{"compound": "CsHgNO3Cl2", "space_group": "P63/mmc", "system": "-0.5% biaxial strain in the (10-10) plane", "method": "DFT-r2SCAN", "total energy per atom referenced to zero strain [meV per atom]": 0.213, "⟨σ∥⟩ (tension positive) [GPa]": -0.141}
{"compound": "hexagonal La2O3", "space_group": "P-3m1", "system": "+3% shear strain between [1-100] and [0001]", "method": "DFT-PBEsol", "total energy per atom referenced to zero strain [meV per atom]": 2.922, "shear component of the stress tensor [GPa]": 1.961}
{"compound": "PtN2", "space_group": "Pa-3", "system": "-1.6% biaxial strain in the (001) plane", "method": "DFT (LDA)", "total energy per atom referenced to zero strain [meV per atom]": 13.92, "⟨σ∥⟩ (tension positive) [GPa]": -16.05}
{"compound": "SnGeSi8", "space_group": "Imm2", "system": "[001] axis strained uniaxially by -1%", "method": "SCAN+rVV10", "total energy per atom referenced to zero strain [meV per atom]": 0.778, "uniaxial stress (tension positive) [GPa]": -1.172}